ZrPt₆Ag (space group P4/mmm), biaxially strained by -1.2% in the (001) plane
functional: SCAN
DOS near EF (about ±0.2 eV): 0.798 states/eV per atom